Calculated properties

Within ωB97X-D3(BJ), gaseous B(NHMe)3⁺ (doublet, cation of: tris(methylamino)borane) is found to have a shortest B-N distance (center to ligand) of 1.407 Å, a longest B-N distance (center to ligand) of 1.493 Å, a smallest N-B-N angle of 117 degrees and a largest N-B-N angle of 126 degrees.